First-principles data

Ba8P4SO (C2/m) was studied in PBEsol (remark: doubtful: the cell and its end members may not have kept one structure), where its energy relative to the composition-weighted average of Ba4P2O and Ba4P2S in their Cmce forms equals 3.846 meV atom⁻¹.